## H2Sb2ZrO6 [P-3m1, No. 164]
LDA+U results
calculated smallest direct gap: 3.106 eV

## Sn3GeO4 [Cm, No. 8]
r²SCAN+rVV10 results
calculated smallest direct gap: 2.079 eV